Computed values

PBE run on LaFe3Co2 (space group P6/mmm) finished: E_form = 0.02 eV/atom